Simulation summary

Compound	Symmetry	System	Method	Remark	Result
HfZr2N3	No. 164	neutral Hf vacancy (V_Hf), 24 atoms/cell	WC	doubtful	density of states within about 0.4 eV of the Fermi level 0.256 states/eV per atom
Y3InP4	No. 221	neutral antisite Y on the In sublattice (Y_In), 32 atoms/cell	LDA	-	density of states within about 0.4 eV of the Fermi level 0.184 states/eV per atom
Ti2NCl	No. 187	O atom occupying a N lattice site (O_N), 1 out of 9	PBE	-	density of states within about 0.4 eV of the Fermi level 0.589 states/eV per atom
Fe3CoPdNi	No. 38	Pt atom occupying a Pd lattice site (Pt_Pd), x_Pt = 25%	PBE	-	density of states within about 0.4 eV of the Fermi level 0.934 states/eV per atom; spin polarisation near the Fermi level -52.05 %; net spin moment of the cell 42.44 μB; largest spin moment on one atom 2.846 μB
Li2GaPTe	No. 123	Si atom occupying a Ga lattice site (Si_Ga), x_Si = 25%	PBE	doubtful	density of states within about 0.4 eV of the Fermi level 0.285 states/eV per atom
YCoGa5	No. 123	-	PBEsol	-	density of states within about 0.4 eV of the Fermi level 0.358 states/eV per atom
Ni	No. 229	-	PBEsol	doubtful	density of states within about 0.4 eV of the Fermi level 1.695 states/eV per atom; spin polarisation near the Fermi level -55.14 %
NbSi3C4	No. 156	vanadium atom occupying a Nb lattice site, 1 out of 4	r2SCAN+rVV10	-	density of states within about 0.4 eV of the Fermi level 0.189 states/eV per atom; spin polarisation near the Fermi level 12.17 %; net spin moment of the cell 2.686 μB; largest spin moment on one atom 1.149 μB
AgAl3	C2/m	Au substituting for Ag, 1 in 9	PBEsol	doubtful	density of states within about 0.4 eV of the Fermi level 0.313 states/eV per atom
Pt2SSe3	Pm	Rh substituting for Pt (next to 2 S and 4 Se), 1 in 8	rev-vdW-DF2	-	density of states within about 0.4 eV of the Fermi level 0.215 states/eV per atom
ordered NiSi0.75Ge0.25	No. 6	Zn atom occupying a Si lattice site (Zn_Si) (next to 2 Ge and 6 Ni), x_Zn = 16.7%	PBEsol	-	density of states within about 0.4 eV of the Fermi level 0.270 states/eV per atom
LaPd2Ga3	No. 191	neutral La vacancy (V_La), 36 atoms/cell	r2SCAN	-	density of states within about 0.4 eV of the Fermi level 0.434 states/eV per atom
TaNb5N6	No. 187	Ti atom occupying a Nb lattice site (Ti_Nb) (site 2 of 3), x_Ti = 20%	MS2	-	density of states within about 0.4 eV of the Fermi level 0.302 states/eV per atom
SnPtSe4	No. 164	-	rVV10	-	density of states within about 0.4 eV of the Fermi level 0.239 states/eV per atom
NbWSe4	No. 187	Sb atom occupying a Nb lattice site (Sb_Nb), 1 out of 4	PBEsol	-	density of states within about 0.4 eV of the Fermi level 0.293 states/eV per atom
Ag11CuSn4	No. 42	Ga atom occupying a Sn lattice site (Ga_Sn) (site 1 of 2), 1 out of 8	PBE	-	density of states within about 0.4 eV of the Fermi level 0.282 states/eV per atom
Zr2TaRuO8	Imm2	-	PBEsol	doubtful	density of states within about 0.4 eV of the Fermi level 0.298 states/eV per atom; spin polarisation near the Fermi level -68.32 %
NbW2CN2	No. 187	Ta atom occupying a W lattice site (Ta_W), -2.4% biaxial strain in the (0001) plane (indexed on the ordered cell), 1 in 8	PBE	-	density of states within about 0.4 eV of the Fermi level 0.219 states/eV per atom
ZrPtSi2	No. 31	neutral antisite Pt on the Zr sublattice (Pt_Zr), 32 atoms/cell	PBE	-	density of states within about 0.4 eV of the Fermi level 0.357 states/eV per atom
BiGaTe3	No. 12	-	PBEsol	-	density of states within about 0.4 eV of the Fermi level 0.492 states/eV per atom
ordered Nb0.75Ta0.25Al2	No. 8	-	PBEsol	-	density of states within about 0.4 eV of the Fermi level 0.428 states/eV per atom
Pt4NiSi5	P3m1	-	PBE	-	density of states within about 0.4 eV of the Fermi level 0.387 states/eV per atom
CdO	No. 131	-	r2SCAN	-	density of states within about 0.4 eV of the Fermi level 0.073 states/eV per atom
NbW3S2Se6	No. 156	neutral W vacancy (V_W) (site 1 of 3), 36 atoms/cell	r2SCAN+D3(BJ)	-	density of states within about 0.4 eV of the Fermi level 0.409 states/eV per atom